{"compound": "FeTe₆O₁₃", "space_group": "#148", "method": "r2SCAN+U", "formation energy per atom [eV/atom]": -1.2}
{"compound": "scheelite-type Mo₂NdNaO₈", "method": "r²SCAN", "formation energy per atom [eV/atom]": -2.6}
{"compound": "Zn2BeO3", "space_group": "Cmc21", "method": "r2SCANh", "formation energy per atom [eV/atom]": -2.1}
{"compound": "AcVO4", "space_group": "P21/c", "method": "r2SCAN+rVV10", "formation energy per atom [eV/atom]": -3.4}
{"compound": "SnZrTe₄", "space_group": "#36", "method": "vdW-DF3-opt2", "formation energy per atom [eV/atom]": -0.5}
{"compound": "Ca2AuZn3", "space_group": "Cm", "method": "r²SCAN", "formation energy per atom [eV/atom]": -0.5}
{"compound": "Hf₂AcN₃", "space_group": "#71", "method": "r²SCAN", "formation energy per atom [eV/atom]": -1.7}
{"compound": "AlGaMn", "space_group": "#129", "method": "r²SCAN", "formation energy per atom [eV/atom]": -0.2}